Simulation summary

crystal; symmetry; theory; bulk modulus B [GPa]
hexagonal Cd₃La₂Zn; P-6m2; HSE06; 46
perovskite GaO₃Y; Pnma; MACE-MPA-0+D3(BJ) (machine-learned potential); 188